First-principles data

PBE0-D3(BJ)//ωB97X-D3(BJ) predicts that the gas-phase dissociative electron attachment e⁻ + TiMeCl2 → TiMeCl + Cl⁻ (remark: not checked against measurements) has a thermodynamic energy threshold E_thr at 0 K of 1.24 eV.
CCSD(T)//ωB97X-D3(BJ) predicts that the reaction WO2Br(g) + e⁻ → WOBr⁺(g) + O⁻(g) + e⁻ (remark: not checked against measurements; some of this molecule's thresholds have a large triples correction) has a thermodynamic energy threshold E_thr at 0 K of 14.11 eV.
ωB97M-V//ωB97X-D3(BJ) predicts that the gas-phase dissociative electron attachment e⁻ + Zr(NH2)(NMe2)2 → Zr(NMe2)2 + NH2⁻ (remark: not checked against measurements; a ground state's spin is unsure; spin-contaminated) has a thermodynamic energy threshold E_thr at 0 K of 3.76 eV.
B2GP-PLYP-D3(BJ)//ωB97X-D3(BJ) predicts that the gas-phase dissociative electron attachment e⁻ + SnCl2(OEt) → SnCl2⁻ + OEt (remark: not checked against measurements; a structure keeps a stray imaginary mode) has a thermodynamic energy threshold E_thr at 0 K of -0.25 eV.
r2SCAN-D4//ωB97X-D3(BJ) predicts that the gas-phase dissociative electron attachment e⁻ + GeH3Cl → GeH3 + Cl⁻ (remark: not checked against measurements) has a thermodynamic energy threshold E_thr at 0 K of 0.47 eV.
B2GP-PLYP-D3(BJ)//ωB97X-D3(BJ) predicts that the reaction IrClBr3(g) + e⁻ → IrClBr2⁺(g) + Br⁻(g) + e⁻ (remark: not checked against measurements; a ground state's spin is unsure) has a thermodynamic energy threshold E_thr at 0 K of 7.81 eV.
r2SCAN-D4//ωB97X-D3(BJ) gives the gas-phase dissociative electron attachment e⁻ + CoO → Co + O⁻ (remark: not checked against measurements) a thermodynamic energy threshold E_thr at 0 K of 3.01 eV.
B2GP-PLYP-D3(BJ)//ωB97X-D3(BJ) gives the gas-phase ion-pair formation e⁻ + GeH2(py) → GeH(py)⁺ + H⁻ + e⁻ (py: pyridine) (remark: not checked against measurements) a thermodynamic energy threshold E_thr at 0 K of 8.08 eV.
ωB97M-V//ωB97X-D3(BJ) predicts that gas-phase TeH⁺ production via e⁻ + TeH(SiH3) → TeH⁺ + SiH3 + 2e⁻ (remark: not checked against measurements) has a thermodynamic energy threshold E_thr at 0 K of 11.70 eV.
ωB97M-V//ωB97X-D3(BJ) gives the dissociative attachment of a free electron to SiO2 (gas phase, products SiO⁻ and O) (remark: not checked against measurements) a thermodynamic energy threshold E_thr at 0 K of 4.24 eV.
ωB97M-V//ωB97X-D3(BJ) gives the gas-phase dissociative ionization e⁻ + SiCl(NMe2)3 → Si(NMe2)3⁺ + Cl + 2 e⁻ (remark: not checked against measurements) a thermodynamic energy threshold E_thr at 0 K of 9.99 eV.
PBE0-D3(BJ)//ωB97X-D3(BJ) predicts that the dissociative attachment process e + WBr5 → Br⁻ + WBr4 in the gas phase (remark: not checked against measurements) has a thermodynamic energy threshold E_thr at 0 K of -1.17 eV.